Computed values

Crystal; Symmetry; System; Method; Remark; Result
RbKBa6; P-6m2; -; PET-OMat-S (machine-learned potential); -; enthalpy of formation 0.10 eV per atom
NaAlGe; P4/nmm; (100) surface, 10.5 Å film; r2SCAN meta-GGA; -; D(E) averaged from about 0.2 eV below to about 0.2 eV above EF 0.159 states/eV per atom
Ti₃WC₄; R-3m; neutral carbon self-interstitial, 32-site supercell, all Δμ = 0 relative to the elemental phases; PET-OMat-S (machine-learned potential); -; formation energy 4.66 eV
MoWTaN₃; R3; bismuth replacing molybdenum, substituted fraction x = 1/4; MS2; -; D(E) averaged from about 0.4 eV below to about 0.4 eV above EF 0.401 states/eV per atom
ZrHfAl₄C₅; R3m; neutral carbon-site vacancy (site 3 of 5), 33 atoms per supercell; DFT (PBEsol); -; "average outward relaxation of the first-neighbor shell around the defect 0.113 Å; maximum change in position of a host atom 0.120 Å"
HfSiC₂(11-20); R3m; film thickness 9.9 Å; DFT (PBE); -; electron affinity 2.94 eV
ordered Sn₀.₂₅Ge₀.₇₅(11-20); R3m; H-passivated thin film, t = 8.3 Å; DFT (PBEsol); -; calculated lowest direct band-gap energy E_dir 0.945 eV
Mg2CdZnO4; Amm2; (010) surface, 12.0 Å film; DFT (PBE); -; E_vac − E_VBM 5.46 eV
Al₂Zn(10-10); P-3m1; film thickness 9.7 Å; r2SCAN+D4; doubtful: it includes the strain energy of another functional's geometry; specific surface energy 1.11 J m-2
1T-SnSe2; P-3m1; sheet, 2 layers; DFT-LDA; -; E_vac − E_VBM 6.14 eV
Au₂SrAs₂(100); P4/nmm; film thickness 4.5 Å; DFT (PBE); doubtful: it includes the strain energy of another functional's geometry; specific surface energy 0.61 J m-2
SnTiS₄; P-3m1; -; PBE+D3(BJ); -; "calculated largest gap near EF 0.266 eV; calculated energy separation between the highest filled and lowest empty states 0.266 eV"